When Mn substituting for Mg (site 1 of 2) in Mg2SiO4 (space group P-3m1) (1 in 12) is calculated with GAM, the total magnetic moment per cell is 5 μ_B and the maximum spin magnetic moment on a single atom is 4.631 μ_B.
When Hf substituting for Sb in Rb3SbF6 (space group R3) (1 in 4) is calculated with PBEsol, the cell length a is 6.767 angstrom, the unit cell dimension c is 15.88 angstrom, the average nearest-neighbor distance at the 6-coordinate dopant site is 2.009 angstrom and the atomic volume change ΔΩ/Ω0 is 0.594 %.
We ran HSE06 on an arsenic-on-tellurium substitution (As_Te) (site 1 of 3) in a sheet of W₂SeTe₃ (substituted fraction x = 1/18) (remark: doubtful: it includes the strain energy of another functional's geometry) and found that its substitution energy is 1.0 eV.
We ran HSE06 on ZnCd₂Hg₂Se₂Te₃ (space group Cm, no. 8) and found that its mixing energy relative to Cd₃Hg₂Se₂Te₃ and Zn₃Hg₂Se₂Te₃ in the Cm structure is 3.264 meV/atom.
When Sc₄Hf₃Zr₃Co₄ (space group P1̄, no. 2) is calculated with r2SCAN+rVV10, the D(E) averaged from about 0.4 eV below to about 0.4 eV above EF is 1.060 states/eV per atom.
When a (100) slab of Y₈Ag₂Ga (with a thickness of about 8 Å, orientation given in the ordered crystal's own axes) is calculated with PBEsol, the D(E) averaged from about 0.2 eV below to about 0.2 eV above EF is 1.309 states/eV per atom.
We ran SevenNet-l3i5 (machine-learned potential) on SrMgCuF₈ (space group Cm, no. 8) (remark: doubtful: the cell and its end members may not have kept one structure) and found that its mixing energy relative to Mg₂CuF₈ and Sr₂CuF₈ in the C2/m structure is 36.03 meV/atom.
We ran PBEsol on Ca2GaAl2 (space group C2/m) and found that its D(E) averaged from about 0.4 eV below to about 0.4 eV above EF is 0.479 states/eV per atom.